Simulation summary

formula & symmetry & theory & formation energy from the elements [eV atom⁻¹] & measured \\
\hline
orthorhombic Cs2LiCl3 & Pnma, No. 62 & r2SCAN0 & -2.23 & - \\
rhombohedral SrZr(BO3)2 & R-3, No. 148 & r2SCAN meta-GGA & -3.17 & - \\
tetragonal SrRu2O4 & I4_1md, No. 109 & r2SCAN meta-GGA & -1.61 & - \\
triclinic In2VAsSe6 & P1, No. 1 & r2SCAN+rVV10 & -0.58 & - \\
monoclinic Co2Sb2Se5 & P2_1/m, No. 11 & r2SCAN+rVV10 & -0.18 & - \\
rhombohedral TaFeAl2 & R3m, No. 160 & r2SCAN meta-GGA & -0.25 & - \\
YCrMoN4 & Pmc21 & r2SCAN meta-GGA & -0.90 & - \\
orthorhombic TiMnSi2 & Pbam, No. 55 & r2SCAN meta-GGA & -0.58 & - \\
trigonal YCoGaTe5 & P3m1, No. 156 & r2SCAN+rVV10 & -0.59 & - \\
triclinic Zn2Sn2As3P & P1, No. 1 & r2SCAN+rVV10 & -0.25 & - \\
monoclinic SrNi2C2 & C2, No. 5 & r2SCAN meta-GGA & -0.11 & - \\
antifluorite Mg2Ge & - & r2SCAN meta-GGA & -0.35 & formation enthalpy -0.3979 eV/atom (298 K) \\
Cu3NiAl4Se8 & P-4 & r2SCAN meta-GGA & -0.71 & - \\
rhombohedral Y2IrSe5 & R-3m, No. 166 & r2SCAN+rVV10 & -1.33 & - \\
triclinic CoPd2ZrO6 & P1, No. 1 & r2SCAN meta-GGA & -1.61 & - \\
PrCoSnH2 & P63/mmc & r2SCAN meta-GGA & -0.46 & - \\